{"formula": "cobalt molybdenum silicide CoMoSi4", "sg": "Cmmm", "xc": "PBE", "DOS near E_F (about ±0.2 eV) [states/eV per atom]": 0.586, "spin polarization around the Fermi energy [%]": -3.47, "largest on-site spin moment [Bohr magnetons]": 0.706}